formula; theory; remark; log10 of the desorption rate constant in s⁻¹ (200 °C); log10 of the desorption rate constant in s⁻¹ (300 °C); log10 of the desorption rate constant in s⁻¹ (400 °C)
Mo((CH3)3CN)2(N(CH3)2)2 adsorbed on Mo(321); detailed balance with unit sticking on rev-vdW-DF2; "this method missed its lab check on binding energies; some starts fell apart, so it may be short-lived"; -26.3; -17.7; -11.7
RuCl4* on Ru(0001); detailed balance with unit sticking on rev-vdW-DF2; this method missed its lab check on binding energies; -46.6; -35.3; -27.4
SiF3CH3–MoSi2(110) adsorption system (tetragonal substrate, molybdenum/silicon surface termination); detailed balance with unit sticking on r²SCAN+rVV10//rev-vdW-DF2; the same calculation in rev-vdW-DF2 missed its lab check on binding energies; 10.9; 11.7; 12.2
CH3OH* on Rh(211); detailed balance with unit sticking on r²SCAN+rVV10//rev-vdW-DF2; "the same calculation in rev-vdW-DF2 missed its lab check on binding energies; the slab's lower magnetic state isn't used"; 6.0; 7.7; 8.8
SiCl3F adsorbed on Si-terminated Mo5Si3(110); detailed balance with unit sticking on r²SCAN+rVV10//rev-vdW-DF2; the same calculation in rev-vdW-DF2 missed its lab check on binding energies; 12.3; 12.9; 13.3
BH2OC(CF3)(CHC(CF3)(O)) adsorbed on Ir(211); detailed balance with unit sticking on RPBE//rev-vdW-DF2; "the same calculation in rev-vdW-DF2 missed its lab check on binding energies; a bond is so stretched that an adsorbate may be little more than its pieces; some starts fell apart, so it may be short-lived"; 5.8; 8.0; 9.4
H2O on the silicon-terminated (021) surface of C49-phase TiSi2 (lattice parameters a < c < b); detailed balance with unit sticking on optB88-vdW//rev-vdW-DF2; the same calculation in rev-vdW-DF2 missed its lab check on binding energies; 11.6; 12.2; 12.5
Al(N(CH3)2)2I adsorbed on Al-terminated θ-CuAl2(001); detailed balance with unit sticking on RPBE//rev-vdW-DF2; the same calculation in rev-vdW-DF2 missed its lab check on binding energies; 7.1; 9.4; 10.9